Sn2TiO4 (tin titanium oxide) in #135, P_{Sn} center, 1 of 8 replaced; BLYP (remark: doubtful: the cells may be in different spin or electronic states, so their differences needn't come from the stated change); net spin moment of the cell 0.333 μB; largest spin moment on one atom 0.145 μB
CsScCdCl6 (cesium scandium cadmium chloride) in #149, (11-20) slab, 6.7 Å thick film; DFT-r2SCAN; surface energy 0.18 J/m²
Mg-La-Au-Zn compound MgLaAu4Zn2 in #166, (10-10) slab, 6.4 Å thick film; DFT-HSE06; work function 3.72 eV
Hf-Ni-Cu-Al compound Hf2NiCu3Al2 in #156, Sc_{Hf} center (14-fold site), 1 of 8 replaced; vdW-DF3-opt2; substitution energy -0.12 eV
PbSnSe2 (lead tin selenide) in #166, Br_{Se} center (next to 6 Pb), 1 of 16 replaced; DFT-r2SCAN; lattice constant a 4.325 Å; lattice constant c 42.48 Å; mean distance from the doped site to its 6 nearest neighbours 3.216 Å; change in volume per atom 1.021 %
rock-salt indium monoselenide in #225, Lu_{In} center, 1 of 16 replaced; DFT-HSE06 (remark: doubtful); substitution energy -3.10 eV
Hf-Bi compound Hf5Bi4 in #87, Bi_{i}^0 center, 27-site supercell; DFT-PBEsol; density of states within about 0.4 eV of the Fermi level 0.790 states/eV per atom
Ru-Ir-Co compound Ru2IrCo in #187; DFT (LDA); density of states within about 0.4 eV of the Fermi level 1.086 states/eV per atom; spin polarisation near the Fermi level 0.55 %; largest spin moment on one atom 0.970 μB